First-principles data

Within TASK, TlMgGaI2Br4 (C2, no. 5) (with the lattice vectors of TlMgInI2Br4) is found to have a calculated energy band gap of 2.92 eV. Within HSE06 hybrid DFT, calcium acetylide-II (C2/c, no. 15) is found to have a calculated energy band gap of 3.30 eV. SnZrSSe3 (P3m1, no. 156) was studied in SCAN, where its calculated energy band gap equals 0.52 eV. Pb3S2Se (C2/c, no. 15) was studied in HSE06 hybrid DFT, where its calculated energy band gap equals 0.84 eV.